Compound & Symmetry & Theory & Heat of formation [eV/atom] & experiment \\
\hline
CsCuHfSe3 & Cmcm & PBE & -1.12 & - \\
MnO & Amm2 & r2SCAN+U & -1.92 & MnO (cubic, Fm-3m): formation enthalpy -385 kJ/mol (298 K) \\
LiYBr2 & P63/mmc & HSEsol & -1.43 & - \\
BaTcP & P4/nmm & r²SCAN & -0.82 & - \\